Simulation summary

| compound | symmetry | case | method | result |
|---|---|---|---|---|
| Co5NiSe8 | I-4m2 | - | N12 | DOS within ~0.4 eV of EF 0.651 states/eV per atom |
| CaCu2Al | P6_3/mmc | Ca_Al[0], cell size N_atoms = 32 | r2SCAN+D4 | DOS within ~0.4 eV of EF 0.443 states/eV per atom |
| MoVS2Se2 | Pm | neutral S-on-Mo antisite (next to 4 S and 2 Se), 24-atom cell | LDA | DOS within ~0.4 eV of EF 0.485 states/eV per atom; spin polarization near the Fermi level -5.63 %; net spin magnetic moment per cell 2.271 Bohr magnetons; maximum spin magnetic moment on a single atom 0.675 Bohr magnetons |
| SnGe7 | Pm | P substituting for Ge (site 14 of 14), 3.57% P | GGA-PBEsol | DOS within ~0.4 eV of EF 0.157 states/eV per atom |